Calculated properties

Compound & Case & Theory & Remark & Built-in potential V$_{bi}$ (n-type Schottky barrier at the top electrode minus that at the bottom, at D = 0) [V] \\
\hline
polar Pca2_1 HfO$_2$(001) slab between the Ti faces of two TiN(111) electrodes shorted together & 8 cation planes thick, rock-salt TiN strained to fit the film, abrupt single-domain model, polarization counted from cubic fluorite, with 1/2 O removed for each outermost cation at its top interface & PBEsol on r2SCAN+rVV10 geometries & not checked against measurements; electrons in the film probably pin an interface's barrier; such voltages were far off in lab checks, mostly with the wrong sign & -0.30 \\
W/o-Hf$_{0.5}$Zr$_{0.5}$O$_2$/W stack in short circuit ((001)-oriented Pca2_1 film, (110)-oriented metal) & 8 cation planes thick, ordered alloy, bcc W strained to fit the film, abrupt single-domain model, polarization counted from cubic fluorite, with Al in place of all the outermost cations and 1/2 O removed for each outermost cation at its top interface & RPBE on r2SCAN+rVV10 geometries & not checked against measurements; such voltages were far off in lab checks, mostly with the wrong sign & 0.27 \\
polar Pca2_1 Hf$_{0.5}$Zr$_{0.5}$O$_2$(001) slab between the N faces of two TiN(111) electrodes shorted together & 8 cation planes thick, ordered alloy, rock-salt TiN strained to fit the film, abrupt single-domain model, polarization counted from cubic fluorite, with 1 O added for each outermost cation at its top interface & TASK on r2SCAN+rVV10 geometries & not checked against measurements; an electrode reconstructed; sensitive to spin; such voltages were far off in lab checks, mostly with the wrong sign & -0.21 \\
polar Pca2_1 ZrO$_2$(001) slab between the Ti faces of two TiN(111) electrodes shorted together & 8 cation planes thick, rock-salt TiN strained to fit the film, abrupt single-domain model, polarization counted from cubic fluorite, with 1/2 F added for each outermost cation at its top interface & LDA on r2SCAN+rVV10 geometries & not checked against measurements; a band edge is near the Fermi level in r2SCAN+rVV10, so carriers may spill into the film; electrons in the film probably pin an interface's barrier; such voltages were far off in lab checks, mostly with the wrong sign & 0.18 \\
W/o-ZrO$_2$/W stack in short circuit ((001)-oriented Pca2_1 film, (110)-oriented metal) & 8 cation planes thick, bcc W strained to fit the film, abrupt single-domain model, polarization counted from cubic fluorite, with 1/2 H added for each outermost cation at its top interface & RPBE on r2SCAN+rVV10 geometries & not checked against measurements; such voltages were far off in lab checks, mostly with the wrong sign & -0.09 \\
a shorted capacitor of polar (Pca21) ZrO2 (111) between Ru(0001) electrodes & 6 cation planes thick, hcp Ru strained to fit the film, abrupt single-domain model, polarization counted from cubic fluorite, with 1/2 O added and 1/2 H added for each outermost cation at its top interface & r2SCAN+rVV10 & not checked against measurements; such voltages were far off in lab checks, mostly with the wrong sign & 0.30 \\
a shorted capacitor of polar (Pca21) Hf0.5Zr0.5O2 (001) between Mo(110) electrodes & 8 cation planes thick, ordered alloy, bcc Mo strained to fit the film, single domain, polarization counted from cubic fluorite, with Ge in place of all the outermost cations at its top interface & LDA on r2SCAN+rVV10 geometries & not checked against measurements; an interface reacted; such voltages were far off in lab checks, mostly with the wrong sign & 0.50 \\
a shorted capacitor of polar (Pca21) Hf0.5Zr0.5O2 (111) between Ir(111) electrodes & 6 cation planes thick, ordered alloy, fcc Ir strained to fit the film, abrupt single-domain model, polarization counted from cubic fluorite, with 1/2 H added for each outermost cation at its top interface & RPBE on r2SCAN+rVV10 geometries & not checked against measurements; such voltages were far off in lab checks, mostly with the wrong sign & -0.08 \\
a shorted capacitor of wurtzite Al0.67Sc0.33N (0001) between Ti-ended TiN(111) electrodes & 8 cation planes thick, ordered alloy with zigzag chains of the rarer cation, rock-salt TiN strained to fit the film, single domain, with Mg in place of all the outermost cations at its top interface & r2SCAN+rVV10 & not checked against measurements; the electrode is strained by up to 5.6%; an interface reacted; such voltages were far off in lab checks, mostly with the wrong sign & 0.28 \\
Mo/o-HfO$_2$/Mo stack in short circuit ((001)-oriented Pca2_1 film, (110)-oriented metal) & 8 cation planes thick, bcc Mo strained to fit the film, abrupt single-domain model, polarization counted from cubic fluorite, with 1/2 H added for each outermost cation at its top interface & LDA on r2SCAN+rVV10 geometries & not checked against measurements; such voltages were far off in lab checks, mostly with the wrong sign & -0.10 \\
polar o-phase (Pca21) Hf$_{0.5}$Zr$_{0.5}$O$_2$(001) with RuAl(110) top and bottom contacts shorted together & 8 cation planes thick, ordered alloy, CsCl-type RuAl strained to fit the film, abrupt single-domain model, polarization counted from cubic fluorite, with 1/2 O removed and 1/2 F added for each outermost cation at its top interface & r2SCAN+rVV10 & not checked against measurements; such voltages were far off in lab checks, mostly with the wrong sign & 0.18 \\
a shorted capacitor of wurtzite Al0.67Sc0.33N (0001) between W(110) electrodes & 8 cation planes thick, ordered alloy with zigzag chains of the rarer cation, bcc W strained to fit the film, abrupt single-domain model, with 1/3 N removed for each outermost cation at its top interface & TASK on r2SCAN+rVV10 geometries & not checked against measurements; such voltages were far off in lab checks, mostly with the wrong sign & -0.22 \\